{"formula": "cluster of 4 Mo atoms on the bare monoclinic WO3(001) surface", "case": "lowest-energy structure lying parallel to the surface", "xc": "r2SCAN+rVV10", "remark": "an atom lies within the surface", "shortest Mo-Mo distance within the cluster [Å]": 2.39, "shortest distance to a surface O atom [Å]": 1.96, "net Bader charge on the cluster [e]": 4.34, "net Hirshfeld spin moment on the cluster [μB]": 0.1, "adhesion energy against the free cluster frozen in this shape (positive if bound) [eV]": 10.53}